First-principles data

According to DFT-r2SCAN, brannerite-type magnesium metavanadate has a V–O nearest-neighbor distance of 1.65 angstrom and a Mg–O nearest-neighbor distance of 2.03 angstrom.

At the r2SCAN+rVV10 shifted to the HSE06 gap level, AcHI2 in R3m shows an energy at which direct absorption first reaches 1 per micrometre of 4.61 eV, a calculated onset energy in excess of the band gap Eg of 0.23 eV, an energy at which direct absorption first reaches 10 per micrometre of 4.86 eV, an α_dir(589 nm) of 0.00 per μm and a photovoltaic efficiency limit of a 0.5 μm film from direct optical transitions of 0.0 %.